According to r2SCAN meta-GGA, a Ga atom (with a share of the trapped electrons; neighbours O at 1.86, 1.87 and 1.89 Å; nearest metal Zn at 2.50 Å; 1.62 Å from the defect) at an O vacancy (charge 0; the missing O was bonded to 2 In, 1 Ga and 1 Zn; nearest metals Zn at 1.5 Å, Ga at 1.6 Å, In at 2.3 Å, In at 2.6 Å and Zn at 3.8 Å) in a-InGaZnO₄ at a low density of 5.53 g/cm³ (remark: such values missed their lab check; a learned potential made the glass; the sign means little, as η is near 1) has a ⁷¹Ga quadrupolar coupling constant C_Q of 3.6 MHz and a η (EFG) of 0.95.

According to r2SCAN meta-GGA, a Ga atom (neighbours O at 1.85, 1.89 and 1.93 Å; H at 1.69 and 1.81 Å; nearest metal Ga at 3.15 Å; 1.57 Å from the defect) at an O vacancy holding two H (charge 0; as two H on metals; the missing O was bonded to 3 Ga; nearest metals Ga at 1.6 Å, Ga at 1.8 Å, Ga at 2.7 Å, Ga at 2.8 Å and Ga at 3.4 Å) in Ga₂O₃ in the amorphous state (remark: such values missed their lab check; a learned potential made the glass) has a ⁷¹Ga quadrupolar coupling constant C_Q of -13.6 MHz and a η (EFG) of 0.28.

At the HSE06 on r2SCAN geometries level, a Ga atom (bonded to 4 O; 3.43 Å from the defect) at an O vacancy (charge +2; the missing O was bonded to 2 Ga and 1 Zn; nearest metals Ga at 2.3 Å, Zn at 2.7 Å, Ga at 3.2 Å, Ga at 3.4 Å and Zn at 3.5 Å) in amorphous oxide with a metal composition of In:Ga:Zn = 1:3:2 (remark: such values missed their lab check; a learned potential made the glass; the sign means little, as η is near 1) shows a ⁷¹Ga quadrupolar coupling constant C_Q of 9.6 MHz.